Relaxed structures from a DFT study of interstitial O near the interface of Al2O3 on GaN(0001)

They can include metastable forms and reference structures, such as a clean host or a free molecule. Learned potentials proposed many of the starting structures, and made any amorphous part.

A periodic cell (Al52Ga75H4N75O80), relaxed in r2SCAN:
286
Lattice="11.4785 0 0 -0.4415 11.47 0 -0.3313 -0.3754 23.6772" pbc="T T T"
N 7.862 5.496 0.028
N 0.794 10.091 0.027
N 8.742 2.459 0.102
N 2.528 4.006 0.073
N 10.956 4.786 0.112
N 6.965 8.556 0.14
N 6.543 0.176 0.223
N 0.339 1.691 0.173
N 4.754 6.266 0.159
N 1.688 7.064 0.24
N 3.912 9.367 0.181
N 10.046 7.836 0.282
N 9.155 10.893 0.272
Ga 5.163 1.485 0.668
Ga 2.16 2.193 0.69
Ga 7.358 3.738 0.668
Ga 4.318 4.467 0.736
Ga 2.549 10.631 0.726
Ga 8.303 0.736 0.845
Ga 10.477 3.009 0.755
Ga 1.226 5.244 0.787
Ga 9.577 6.004 0.784
Ga 6.561 6.753 0.761
Ga 3.487 7.575 0.804
Ga 0.345 8.359 0.818
Ga 5.676 9.832 0.815
Ga 10.965 11.344 0.78
Ga 8.684 9.09 0.871
N 5.191 1.444 2.658
N 2.115 2.198 2.658
N 10.505 2.971 2.706
N 7.402 3.731 2.668
N 4.318 4.488 2.694
N 1.232 5.263 2.73
N 9.612 6.014 2.728
N 6.542 6.792 2.718
N 3.446 7.566 2.743
N 5.658 9.861 2.75
N 2.549 10.63 2.684
N 10.951 11.385 2.72
N 8.292 0.696 2.772
N 0.356 8.336 2.754
N 8.721 9.101 2.79
Ga 3.438 0.938 3.335
Ga 5.648 3.216 3.327
Ga 2.561 3.97 3.332
Ga 4.777 6.269 3.33
Ga 3.877 9.37 3.344
Ga 6.514 0.189 3.364
Ga 0.356 1.702 3.351
Ga 8.732 2.487 3.366
Ga 10.938 4.75 3.36
Ga 7.847 5.5 3.354
Ga 1.679 7.046 3.368
Ga 10.047 7.804 3.353
Ga 6.96 8.573 3.399
Ga 0.802 10.131 3.364
Ga 9.184 10.888 3.392
N 6.526 0.184 5.314
N 3.433 0.933 5.296
N 0.352 1.7 5.311
N 8.746 2.47 5.323
N 5.653 3.223 5.289
N 2.561 3.967 5.286
N 10.933 4.745 5.31
N 7.86 5.516 5.308
N 4.784 6.277 5.279
N 1.671 7.044 5.325
N 10.036 7.805 5.291
N 6.967 8.591 5.343
N 3.878 9.374 5.292
N 0.792 10.139 5.296
N 9.191 10.882 5.341
Ga 5.193 1.448 5.946
Ga 4.325 4.498 5.916
Ga 1.226 5.22 5.906
Ga 6.545 6.795 5.946
Ga 3.48 7.576 5.871
Ga 0.309 8.362 5.873
Ga -0.083 -0.078 5.992
Ga 8.295 0.682 5.963
Ga 2.112 2.195 5.967
Ga 10.512 2.965 5.977
Ga 7.415 3.739 5.95
Ga 9.621 6.03 5.961
Ga 8.747 9.093 5.976
Ga 5.64 9.875 5.959
Ga 2.547 10.626 5.966
N 3.484 7.576 7.815
N 0.299 8.365 7.783
N 8.297 0.674 7.917
N 5.178 1.452 7.894
N 2.106 2.194 7.931
N 10.527 2.962 7.94
N 7.423 3.746 7.901
N 4.322 4.514 7.864
N 1.228 5.212 7.872
N 9.631 6.032 7.918
N 6.557 6.814 7.891
N 8.771 9.091 7.928
N 5.632 9.882 7.909
N 2.533 10.614 7.921
N -0.067 -0.094 7.95
Ga 1.676 7.054 8.135
Ga 8.746 2.458 8.54
Ga 5.642 3.236 8.503
Ga 2.581 3.975 8.533
Ga 4.784 6.303 8.482
Ga 6.986 8.62 8.519
Ga 3.861 9.348 8.54
Ga 6.514 0.205 8.558
Ga 3.426 0.92 8.58
Ga 0.353 1.67 8.626
Ga 10.931 4.762 8.579
Ga 7.863 5.535 8.557
Ga 10.101 7.802 8.598
Ga 0.788 10.054 8.617
Ga 9.2 10.882 8.582
O 1.284 7.456 9.86
N 5.636 3.263 10.431
N 4.804 6.333 10.41
N 6.484 0.264 10.509
N 3.405 0.918 10.538
N 8.745 2.468 10.478
N 2.612 3.967 10.503
N 7.837 5.539 10.522
N 6.986 8.676 10.453
N 3.854 9.37 10.486
N 9.211 10.902 10.534
N 0.344 1.654 10.624
N 10.906 4.764 10.562
N 10.059 7.783 10.573
N 0.784 10.05 10.601
Ga 10.475 2.943 11.145
Ga 7.397 3.73 11.051
Ga 4.386 4.571 11.07
Ga 1.239 5.144 11.114
Ga 6.541 6.875 11.082
Ga 8.759 9.129 11.117
Ga 5.637 9.936 11.066
Ga 8.279 0.686 11.179
Ga 5.14 1.535 11.177
Ga 2.128 2.197 11.204
N 1.788 6.975 11.165
Ga 3.591 7.612 11.189
Ga 2.533 10.609 11.214
Ga -0.078 -0.171 11.31
Ga 9.552 6.038 11.287
Ga 0.282 8.315 11.392
H 8.304 0.645 12.713
O 4.753 1.986 12.945
O 7.309 3.378 12.876
O 4.776 4.803 12.914
O 1.076 4.946 12.928
O 6.634 7.381 12.852
O 5.369 9.996 12.888
O 1.825 2.398 13.048
O 3.983 7.531 12.966
O 9.074 8.992 12.95
O 10.378 2.978 13.09
O -0.242 10.71 13.105
O 2.574 10.828 13.105
O 9.063 6.128 13.152
O 0.15 7.865 13.299
Al 5.602 3.335 13.745
Al 8.182 7.674 13.693
Al 0.495 3.512 13.827
Al 5.361 8.382 13.843
Al 8.711 2.898 13.893
Al 4.183 10.86 13.944
Al 4.05 6.07 13.962
Al 0.812 6.354 13.97
Al 10.566 9.225 14.119
Al 1.137 11.17 14.317
Al 2.871 2.405 14.507
O 8.636 1.328 14.763
O 2.427 6.218 14.762
O -0.313 5.236 14.882
Al 9.336 5.725 14.941
O 6.975 8.612 14.883
O 5.512 0.484 15.002
O 4.117 3.631 14.995
O 4.292 9.414 14.996
O 5.104 6.825 15.122
O 9.6 7.625 15.139
O 0.394 0.818 15.155
O 3.024 0.759 15.236
O 6.638 2.981 15.228
O 8.964 4.005 15.198
O 0.714 9.68 15.271
O 9.44 10.254 15.255
Al 10.132 0.514 15.381
O 1.383 3.139 15.371
Al 7.004 1.174 15.592
O 7.538 5.934 15.689
Al 7.957 9.639 15.973
Al 6.511 7.309 16.167
Al 7.453 4.214 16.305
Al 4.48 0.847 16.5
Al 2.421 6.507 16.512
Al 0.631 1.98 16.638
O 7.231 11.093 16.564
Al 4.336 3.977 16.729
Al -0.16 5.082 16.669
Al 4.078 9.162 16.681
O 10.326 1.446 16.854
O 0.749 6.514 16.925
O 2.588 8.23 16.854
Al 0.978 9.116 16.908
O 9.726 5.829 17.001
Al 9.608 7.613 17.047
O 7.96 8.28 17.125
O 6.133 1.445 17.207
O 3.806 2.381 17.28
O 5.915 4.522 17.381
O 3.223 5.226 17.422
O 5.33 8.064 17.375
O -0.001 3.559 17.517
O 10.767 8.9 17.451
O 3.969 10.762 17.466
O 8.496 3.818 17.788
Al 9.55 2.458 18.036
Al 7.131 0.375 18.082
O 1.504 1.394 18.123
O 1.559 9.863 18.49
Al 9.055 5.359 18.713
O 8.483 1.188 18.762
Al 3.3 2.326 18.971
O 9.695 7.235 19.033
Al 5.067 7.679 19.083
Al 10.264 9.301 19.134
Al 1.526 -0.016 19.215
Al 5.887 4.638 19.207
O 5.898 10.798 19.255
O -0.634 11.02 19.319
Al 0.309 3.466 19.388
O 2.133 3.679 19.354
Al 2.922 5.325 19.375
O 4.643 6.012 19.433
O 3.744 8.818 19.436
O 8.676 10.129 19.356
Al 4.085 10.66 19.363
O 10.556 2.198 19.508
O 10.706 4.961 19.462
O 1.673 6.647 19.471
O 3.393 0.612 19.605
Al 9.855 0.5 19.678
O 4.806 3.269 19.672
O 7.528 5.213 19.711
Al 1.943 8.45 19.659
Al -0.192 6.671 19.825
O 6.502 8.093 19.942
Al 7.107 9.689 19.861
O 0.119 8.508 20.09
O 1.579 -0.273 21.141
O 6.73 2.084 21.336
O 0.535 3.616 21.311
O 3.039 5.139 21.304
O 3.979 10.629 21.325
O 9.319 0.632 21.41
O 5.803 4.769 21.527
O 2.041 8.656 21.477
O 3.404 2.29 21.552
Al 5.239 2.937 21.553
O 8.96 3.858 21.574
O 10.79 6.321 21.564
O 7.233 9.763 21.632
Al 3.166 0.463 21.673
Al 7.599 5.131 21.65
O 8.022 6.92 21.725
O 4.829 7.643 21.737
O 10.019 9.266 21.73
Al 0.474 9.595 21.76
Al 8.345 2.134 21.891
Al 2.233 3.643 21.862
Al 10.607 4.519 21.906
Al 6.633 8.07 21.883
Al 4.477 5.897 21.974
Al 3.669 9.008 22.005
Al 9.628 7.528 22.134
Al 8.757 10.481 22.134
H -0.012 1.298 22.828
H 6.248 -0.225 22.879
H 1.354 6.715 22.897
N 3.097 0.514 23.643
N 5.265 2.864 23.641

A periodic cell (Al52Ga75H4N75O80, charge +1, net moment 1 μB), relaxed in r2SCAN:
286
Lattice="11.4785 0 0 -0.4415 11.47 0 -0.3313 -0.3754 23.6772" pbc="T T T"
N 7.866 5.501 0.035
N 0.799 10.092 0.035
N 8.743 2.461 0.105
N 2.527 4.007 0.074
N 10.957 4.789 0.128
N 6.538 0.177 0.225
N 0.336 1.692 0.187
N 4.749 6.268 0.166
N 6.967 8.558 0.151
N 3.909 9.368 0.192
N 1.684 7.068 0.251
N 10.05 7.838 0.289
N 9.159 10.894 0.276
Ga 5.157 1.489 0.665
Ga 2.157 2.198 0.694
Ga 7.355 3.743 0.665
Ga 4.31 4.473 0.745
Ga 2.546 10.631 0.742
Ga 8.298 0.736 0.837
Ga 10.474 3.013 0.766
Ga 1.227 5.249 0.796
Ga 9.576 6.011 0.799
Ga 6.555 6.754 0.767
Ga 3.48 7.577 0.815
Ga 0.343 8.365 0.833
Ga 5.671 9.834 0.823
Ga 10.968 11.342 0.792
Ga 8.687 9.089 0.878
N 5.167 1.459 2.654
N 2.095 2.219 2.668
N 10.487 2.989 2.716
N 7.378 3.746 2.663
N 4.289 4.507 2.707
N 1.214 5.284 2.74
N 9.596 6.033 2.75
N 6.512 6.802 2.727
N 2.524 10.636 2.71
N 10.94 11.389 2.739
N 8.27 0.706 2.765
N 3.419 7.578 2.755
N 0.34 8.349 2.771
N 8.709 9.105 2.804
N 5.632 9.869 2.758
Ga 6.487 0.201 3.35
Ga 3.414 0.953 3.329
Ga 0.335 1.715 3.347
Ga 8.706 2.502 3.349
Ga 5.622 3.234 3.317
Ga 7.822 5.515 3.349
Ga 2.531 3.995 3.35
Ga 10.927 4.769 3.374
Ga 4.744 6.29 3.352
Ga 1.656 7.062 3.393
Ga 10.044 7.819 3.383
Ga 6.938 8.582 3.394
Ga 3.853 9.371 3.366
Ga 0.779 10.129 3.401
Ga 9.159 10.901 3.383
N 6.477 0.204 5.3
N 3.39 0.959 5.293
N 0.311 1.719 5.311
N 8.701 2.498 5.304
N 5.608 3.252 5.279
N 2.506 4.013 5.313
N 10.914 4.778 5.328
N 7.814 5.541 5.302
N 4.721 6.317 5.31
N 1.629 7.072 5.35
N 10.037 7.831 5.34
N 6.931 8.608 5.338
N 3.833 9.378 5.326
N 9.145 10.906 5.336
N 0.752 10.132 5.36
Ga 8.241 0.714 5.931
Ga 5.152 1.478 5.924
Ga 10.464 2.996 5.95
Ga 7.368 3.763 5.933
Ga 4.282 4.525 5.914
Ga 9.575 6.044 5.947
Ga 6.493 6.817 5.94
Ga 5.604 9.893 5.946
Ga 11.344 -0.054 5.967
Ga 2.072 2.23 5.95
Ga 1.19 5.289 5.983
Ga 3.396 7.591 5.956
Ga 0.31 8.345 5.989
Ga 8.708 9.111 5.951
Ga 2.521 10.657 5.96
N 8.217 0.715 7.879
N 5.123 1.491 7.87
N 2.052 2.237 7.91
N 10.454 3 7.906
N 7.359 3.77 7.885
N 4.267 4.545 7.861
N 9.558 6.048 7.897
N 6.487 6.839 7.888
N 3.367 7.608 7.916
N 8.716 9.11 7.899
N 5.587 9.909 7.899
N 2.497 10.665 7.941
N 11.331 -0.057 7.95
N 1.168 5.31 7.963
N 0.298 8.368 7.987
Ga 6.441 0.24 8.533
Ga 8.68 2.485 8.517
Ga 5.585 3.268 8.49
Ga 2.525 4.019 8.522
Ga 7.791 5.551 8.534
Ga 4.715 6.33 8.486
Ga 6.935 8.637 8.498
Ga 3.832 9.385 8.543
Ga 0.741 10.16 8.502
Ga 9.09 10.91 8.528
Ga 3.385 0.986 8.561
Ga 0.289 1.732 8.568
Ga 10.856 4.786 8.562
Ga 1.624 7.098 8.609
Ga 9.999 7.808 8.571
N 5.575 3.296 10.425
N 4.707 6.36 10.411
N 6.953 8.664 10.43
N 8.955 10.921 10.438
N 6.337 0.289 10.484
N 3.369 1.008 10.515
N 0.268 1.753 10.516
N 8.67 2.487 10.46
N 2.555 4.012 10.48
N 10.825 4.804 10.545
N 7.738 5.54 10.499
N 9.948 7.722 10.513
N 3.851 9.391 10.49
N 1.615 7.088 10.617
O 1.058 10.255 10.619
Ga 7.33 3.746 11.041
Ga 1.182 5.224 11.018
Ga 6.452 6.883 11.046
Ga 5.643 9.928 11.04
Ga 2.038 2.242 11.137
Ga 10.401 3.012 11.121
Ga 4.324 4.595 11.066
Ga 3.433 7.623 11.132
Ga 8.727 9.134 11.094
Ga 8.096 0.73 11.154
Ga 5.069 1.61 11.188
Ga 9.436 5.997 11.265
Ga 2.758 10.74 11.268
Ga 10.853 0.239 11.431
Ga 0.121 8.011 11.424
N -0.047 9.985 11.639
H 8.051 0.64 12.686
O 1.138 4.938 12.844
O 6.62 7.359 12.812
O 7.297 3.375 12.864
O 4.795 4.805 12.893
O 3.901 7.515 12.915
O 9.167 8.92 12.914
O 5.441 9.946 12.871
O 4.661 2.044 12.992
O 1.837 2.371 12.974
O 0.238 10.224 13.015
O 10.381 3.034 13.056
O 2.741 10.855 13.124
O 9.046 6.101 13.151
O 0.201 7.644 13.283
Al 8.175 7.647 13.636
Al 5.627 3.357 13.765
Al 0.546 3.473 13.771
Al 5.368 8.332 13.81
Al 8.722 2.899 13.875
Al 4.07 6.057 13.929
Al 0.894 6.218 14.016
Al 4.33 10.819 13.96
Al 10.658 8.996 14.202
Al 3.004 2.347 14.356
Al 1.347 11.078 14.396
O 8.692 1.301 14.699
O 2.494 6.128 14.786
O 7.043 8.582 14.836
O -0.257 5.135 14.872
Al 9.375 5.697 14.939
O 5.583 0.491 14.979
O 0.47 0.693 14.981
O 4.172 3.619 14.996
O 4.36 9.385 15
O 5.149 6.836 15.056
O 9.708 7.59 15.139
O 3.09 0.732 15.245
O 6.695 2.958 15.217
O 8.988 3.987 15.187
O 9.531 10.208 15.164
Al 10.209 0.48 15.269
O 1.466 3.055 15.285
O 0.797 9.572 15.285
Al 7.082 1.158 15.573
O 7.576 5.919 15.686
Al 8.042 9.613 15.915
Al 6.559 7.303 16.141
Al 7.493 4.191 16.308
Al 4.548 0.834 16.505
Al 2.481 6.471 16.523
O 7.307 11.061 16.508
Al 0.74 1.941 16.558
O 10.438 1.449 16.719
Al 4.369 3.945 16.729
Al -0.111 5.066 16.669
Al 4.137 9.139 16.69
O 0.78 6.545 16.839
O 2.67 8.182 16.858
Al 1.023 8.993 16.933
O 9.77 5.796 16.976
Al 9.645 7.576 17.081
O 8.012 8.268 17.082
O 6.209 1.407 17.189
O 3.877 2.35 17.295
O 5.953 4.498 17.375
O 3.245 5.181 17.433
O 5.385 8.026 17.363
O 10.793 8.878 17.449
O 0.09 3.536 17.484
O 4.025 10.741 17.459
O 8.561 3.773 17.771
Al 7.21 0.324 18.046
O 1.564 1.316 18.035
Al 9.657 2.42 17.951
O 1.592 9.803 18.483
O 8.586 1.142 18.667
Al 9.091 5.307 18.705
Al 3.366 2.305 18.984
O 9.717 7.194 19.009
Al 5.104 7.658 19.078
Al 10.305 9.3 19.13
Al 1.573 -0.05 19.174
Al 5.92 4.623 19.204
O 5.953 10.784 19.239
O -0.593 11.007 19.301
Al 0.351 3.455 19.377
O 2.171 3.636 19.359
O 10.756 4.945 19.421
Al 2.954 5.295 19.383
O 4.671 5.993 19.422
O 1.695 6.622 19.446
O 3.784 8.801 19.43
O 8.714 10.105 19.362
Al 4.135 10.643 19.369
O 10.624 2.171 19.456
O 3.426 0.585 19.595
Al 9.905 0.493 19.671
O 4.841 3.259 19.68
O 7.564 5.185 19.701
Al 1.977 8.423 19.673
Al -0.176 6.65 19.829
O 6.53 8.079 19.945
Al 7.145 9.67 19.869
O 0.137 8.48 20.091
O 1.608 -0.299 21.125
O 6.746 2.075 21.34
O 0.548 3.613 21.307
O 3.061 5.123 21.299
O 4.006 10.616 21.329
O 9.341 0.633 21.395
O 3.421 2.274 21.546
O 5.823 4.769 21.53
O 2.062 8.634 21.483
Al 5.257 2.934 21.563
O 8.981 3.849 21.574
O 10.79 6.3 21.557
O 7.257 9.755 21.637
Al 3.18 0.447 21.674
Al 7.619 5.128 21.652
O 8.037 6.915 21.727
O 4.846 7.636 21.742
O 10.043 9.261 21.736
Al 0.494 9.586 21.766
Al 8.36 2.129 21.895
Al 2.247 3.629 21.862
Al 10.623 4.505 21.928
Al 6.647 8.065 21.892
Al 4.491 5.89 21.983
Al 3.686 8.999 22.018
Al 9.643 7.522 22.139
Al 8.78 10.479 22.134
H -0.019 1.296 22.843
H 6.239 -0.229 22.88
H 1.35 6.723 22.908
N 3.092 0.513 23.649
N 5.261 2.87 23.643

A periodic cell (Al52Ga75H4N75O80, charge -1, net moment 1 μB), relaxed in r2SCAN:
286
Lattice="11.4785 0 0 -0.4415 11.47 0 -0.3313 -0.3754 23.6772" pbc="T T T"
N 7.863 5.495 0.036
N 0.796 10.083 0.02
N 8.742 2.451 0.098
N 2.535 4.002 0.087
N 10.952 4.791 0.082
N 6.968 8.546 0.141
N 6.546 0.17 0.216
N 0.339 1.686 0.171
N 4.757 6.26 0.152
N 1.691 7.061 0.232
N 3.915 9.36 0.181
N 10.046 7.831 0.289
N 9.153 10.877 0.285
Ga 5.166 1.48 0.663
Ga 2.163 2.188 0.69
Ga 10.478 3.018 0.739
Ga 7.361 3.734 0.667
Ga 4.323 4.466 0.745
Ga 2.549 10.621 0.728
Ga 8.305 0.732 0.844
Ga 1.216 5.243 0.776
Ga 9.584 5.997 0.79
Ga 6.56 6.744 0.767
Ga 3.487 7.563 0.801
Ga 0.347 8.351 0.818
Ga 5.681 9.826 0.813
Ga 10.968 11.335 0.779
Ga 8.687 9.073 0.886
N 5.197 1.444 2.649
N 2.122 2.207 2.653
N 10.506 2.98 2.695
N 7.403 3.729 2.669
N 4.324 4.492 2.7
N 1.228 5.271 2.719
N 9.62 6.016 2.744
N 6.54 6.789 2.725
N 3.445 7.555 2.734
N 0.362 8.33 2.75
N 5.667 9.859 2.745
N 2.553 10.62 2.687
N 10.961 11.378 2.719
N 8.293 0.697 2.77
N 8.733 9.089 2.804
Ga 3.442 0.938 3.323
Ga 0.359 1.708 3.331
Ga 5.648 3.213 3.331
Ga 2.558 3.991 3.331
Ga 3.887 9.35 3.342
Ga 6.514 0.189 3.365
Ga 8.738 2.489 3.365
Ga 10.95 4.751 3.378
Ga 7.849 5.499 3.356
Ga 4.773 6.274 3.352
Ga 1.68 7.046 3.383
Ga 10.071 7.803 3.385
Ga 6.967 8.57 3.402
Ga 0.805 10.112 3.376
Ga 9.185 10.887 3.383
N 6.522 0.187 5.314
N 3.432 0.941 5.27
N 0.357 1.711 5.279
N 8.751 2.474 5.323
N 5.65 3.221 5.292
N 2.556 4.019 5.275
N 10.953 4.752 5.332
N 7.859 5.516 5.309
N 4.776 6.293 5.302
N 1.673 7.054 5.33
N 10.079 7.812 5.335
N 6.984 8.59 5.341
N 3.901 9.338 5.277
N 0.799 10.108 5.309
N 9.186 10.887 5.327
Ga -0.068 -0.071 5.936
Ga 2.12 2.236 5.925
Ga 4.325 4.505 5.92
Ga 6.543 6.799 5.946
Ga 3.445 7.568 5.944
Ga 2.577 10.612 5.923
Ga 8.293 0.686 5.963
Ga 5.178 1.445 5.962
Ga 10.524 2.965 5.983
Ga 7.412 3.737 5.954
Ga 1.235 5.271 5.981
Ga 9.624 6.028 5.963
Ga 0.36 8.337 5.991
Ga 8.763 9.097 5.97
Ga 5.648 9.869 5.952
N 2.12 2.321 7.832
N 2.627 10.544 7.818
N 11.331 -0.097 7.856
N 8.277 0.68 7.919
N 5.146 1.446 7.912
N 10.519 2.968 7.946
N 7.41 3.74 7.905
N 4.339 4.529 7.867
N 9.612 6.032 7.911
N 6.556 6.822 7.89
N 3.443 7.554 7.894
N 0.358 8.326 7.944
N 8.778 9.092 7.919
N 5.669 9.878 7.9
N 1.215 5.289 7.954
Ga 8.744 2.459 8.546
Ga 5.624 3.224 8.504
Ga 2.585 4.017 8.52
Ga 7.85 5.532 8.548
Ga 4.788 6.305 8.486
Ga 7.001 8.62 8.513
Ga 3.902 9.344 8.518
Ga 6.491 0.209 8.556
Ga 3.31 0.902 8.559
Ga 10.908 4.763 8.584
Ga 1.684 7.069 8.582
Ga 10.083 7.798 8.588
Ga 0.849 10.096 8.643
Ga 9.181 10.887 8.575
Ga 0.388 1.702 8.65
O 1.568 0.379 9.314
N 5.625 3.269 10.449
N 4.785 6.334 10.412
N 7.002 8.682 10.446
N 6.49 0.255 10.524
N 8.713 2.475 10.486
N 2.599 3.974 10.505
N 7.804 5.546 10.509
N 10.055 7.753 10.542
N 3.859 9.378 10.474
N 9.237 10.909 10.517
N 3.428 0.95 10.632
N 10.855 4.786 10.564
N 1.701 7.002 10.57
N 0.792 9.899 10.687
N 0.252 1.757 10.77
Ga 7.386 3.745 11.04
Ga 1.216 5.201 11.014
Ga 4.365 4.578 11.068
Ga 6.515 6.887 11.064
Ga 3.482 7.592 11.086
Ga 8.793 9.133 11.084
Ga 5.631 9.919 11.063
Ga 8.3 0.681 11.176
Ga 5.162 1.539 11.153
Ga 2.071 2.223 11.206
Ga 10.412 3.004 11.201
Ga 2.518 10.598 11.214
Ga -0.023 -0.169 11.279
Ga 9.511 6.043 11.282
Ga 0.328 8.184 11.292
H 8.299 0.624 12.71
O 6.597 7.397 12.828
O 7.347 3.428 12.884
O 4.779 4.824 12.92
O 1.125 5.006 12.857
O 3.861 7.505 12.896
O 9.085 9.003 12.919
O 5.345 9.945 12.89
O 4.775 2.079 12.983
O 1.906 2.459 13.145
O 10.381 3.055 13.127
O 8.989 6.154 13.13
O -0.245 10.781 13.126
O 2.591 10.874 13.115
O 0.223 7.886 13.199
Al 8.156 7.707 13.663
Al 0.538 3.547 13.802
Al 5.707 3.45 13.764
Al 5.316 8.328 13.813
Al 8.741 2.93 13.932
Al 3.985 6.075 13.939
Al 0.828 6.391 13.923
Al 4.182 10.771 13.968
Al 3.358 2.201 14.124
Al 10.583 9.259 14.053
Al 1.138 11.224 14.32
O 8.669 1.331 14.747
O -0.383 5.459 14.78
O 2.399 6.202 14.795
Al 9.319 5.772 14.929
O 6.964 8.609 14.871
O 5.528 0.456 14.958
O 4.162 3.582 14.992
O 5.099 6.829 15.046
O 4.242 9.343 15.003
O 9.561 7.665 15.118
O 3.079 0.785 15.193
O 0.429 0.876 15.18
O 6.707 2.973 15.223
O 9.024 4.025 15.239
O 9.469 10.255 15.229
O 0.745 9.716 15.258
Al 10.16 0.51 15.368
O 0.853 3.427 15.546
Al 7.033 1.139 15.567
O 7.511 5.908 15.674
Al 8 9.601 15.955
Al 6.502 7.297 16.136
Al 7.497 4.202 16.341
Al 4.49 0.822 16.497
Al -0.133 4.804 16.472
O 7.256 11.062 16.537
Al 2.343 6.401 16.565
Al 0.547 1.99 16.679
Al 4.353 3.925 16.729
Al 4.019 9.086 16.69
O 10.296 1.343 16.899
O 2.502 8.154 16.871
Al 0.982 9.181 16.904
O 9.734 5.77 16.983
Al 9.627 7.547 17.036
O 0.745 6.172 17.07
O 7.971 8.245 17.117
O 6.144 1.4 17.172
O 3.821 2.34 17.295
O 5.931 4.482 17.379
O 3.281 5.184 17.433
O 5.302 8.004 17.353
O 10.8 8.839 17.428
O 3.949 10.719 17.433
O -0.225 3.467 17.687
O 8.483 3.763 17.826
Al 7.16 0.349 18.059
O 1.49 1.388 18.121
Al 9.609 2.444 18.082
O 1.571 9.877 18.487
Al 9.081 5.316 18.698
O 8.484 1.165 18.781
Al 3.283 2.314 18.971
O 9.723 7.208 19.018
Al 5.068 7.65 19.074
Al 10.261 9.251 19.112
Al 1.507 -0.017 19.221
Al 5.897 4.62 19.2
O 5.895 10.773 19.221
O 2.104 3.66 19.346
O 8.672 10.084 19.341
Al 4.078 10.643 19.341
O -0.642 10.974 19.305
Al 2.926 5.291 19.375
O 4.65 5.991 19.45
O 3.745 8.799 19.399
Al 0.274 3.424 19.465
O 1.698 6.632 19.503
O 3.391 0.598 19.597
O 10.552 2.12 19.619
O 10.65 4.914 19.628
Al 1.946 8.436 19.649
Al 9.842 0.447 19.692
O 4.795 3.264 19.675
O 7.534 5.208 19.705
Al -0.172 6.643 19.817
O 6.498 8.074 19.934
Al 7.099 9.671 19.854
O 0.129 8.496 20.075
O 1.571 -0.274 21.136
O 6.72 2.059 21.338
O 3.049 5.107 21.306
O 3.98 10.612 21.309
O 9.288 0.588 21.423
O 0.548 3.588 21.351
O 5.811 4.755 21.532
O 2.048 8.661 21.466
O 3.404 2.273 21.553
Al 5.237 2.927 21.553
O 8.941 3.843 21.587
Al 7.603 5.121 21.644
O 10.831 6.356 21.587
O 7.225 9.743 21.626
Al 3.167 0.448 21.667
O 8.031 6.911 21.722
O 4.828 7.635 21.733
O 10.019 9.256 21.729
Al 0.472 9.585 21.749
Al 10.599 4.536 21.844
Al 8.34 2.114 21.883
Al 2.241 3.626 21.885
Al 6.634 8.052 21.882
Al 4.481 5.883 21.965
Al 3.671 9 22.009
Al 9.637 7.523 22.141
Al 8.746 10.452 22.15
H -0.008 1.294 22.827
H 6.254 -0.229 22.873
H 1.346 6.714 22.889
N 3.099 0.504 23.639
N 5.265 2.86 23.642
